Computed values

Pt2Ni2AgRu3 (Pmm2) by DFT-HSE06 → density of states within about 0.4 eV of the Fermi level 0.757 states/eV per atom
VO (I-4m2, tetragonal) by DFT-r2SCAN (remark: doubtful) → density of states within about 0.4 eV of the Fermi level 0.427 states/eV per atom
CoVO4 (P2/c, monoclinic) by DFT-PBEsol → density of states within about 0.4 eV of the Fermi level 0.366 states/eV per atom
PdNi8CuSn2 (P3m1, trigonal) by HISS → density of states within about 0.4 eV of the Fermi level 0.530 states/eV per atom
PbGe8C7 (P3m1) by MS1 → density of states within about 0.4 eV of the Fermi level 0.203 states/eV per atom
Cu2CdSnSe4 (Amm2, orthorhombic) by vdW-DF-C09 → density of states within about 0.4 eV of the Fermi level 0.318 states/eV per atom
WOs3P6Sb2 (Cm, monoclinic) by DFT-HSE06 → density of states within about 0.4 eV of the Fermi level 0.210 states/eV per atom
MnOsCo6Ga4 (I4/mmm, tetragonal) by DFT-r2SCAN (remark: doubtful) → density of states within about 0.4 eV of the Fermi level 0.751 states/eV per atom, spin polarisation near the Fermi level -7.85 %, largest spin moment on one atom 3.136 μB
Pd2AgCu3 (P4/mmm, tetragonal) by DFT-r2SCAN → density of states within about 0.4 eV of the Fermi level 0.286 states/eV per atom
Sc4CoNi3Ga8 (Cm, monoclinic) by DFT (LDA) → density of states within about 0.4 eV of the Fermi level 0.521 states/eV per atom
BaCoO2 (Cmme), -0.75% biaxial strain in the (010) plane by DFT-r2SCAN (remark: doubtful: the run may have ended in a false, metastable or unconverged electronic or spin state) → density of states within about 0.4 eV of the Fermi level 0.652 states/eV per atom, largest spin moment on one atom 2.315 μB
CdCrRh4Ga2 (P4/mmm, tetragonal) by DFT-HSE06 (remark: doubtful: the average over energy may be far from the value at the Fermi level itself, and can even change the other way) → density of states within about 0.4 eV of the Fermi level 0.252 states/eV per atom
Cu12Zn3Sn (P4/mmm, tetragonal), at 8 gigapascals by MVS (remark: doubtful: the run may have ended in a false, metastable or unconverged electronic or spin state) → density of states within about 0.4 eV of the Fermi level 0.260 states/eV per atom
Ag4Sn3Se8 (R-3m), -0.8% biaxial strain in the (11-20) plane by DFT-PBEsol → density of states within about 0.4 eV of the Fermi level 0.306 states/eV per atom, energy relative to the unstrained cell 0.929 meV/atom, mean in-plane stress, positive in tension -0.703 GPa
USn3 (P4/mmm, tetragonal), biaxially strained by +4.5% in the (110) plane, cell otherwise fixed by DFT-PBEsol → density of states within about 0.4 eV of the Fermi level 1.768 states/eV per atom, largest spin moment on one atom 2.125 μB, energy relative to the unstrained cell 51.37 meV/atom, mean in-plane stress, positive in tension 6.758 GPa
Ti2Si2O7 (C2/m, monoclinic) by MS-B86bl → density of states within about 0.4 eV of the Fermi level 0.263 states/eV per atom, spin polarisation near the Fermi level 99.37 %, largest spin moment on one atom 0.892 μB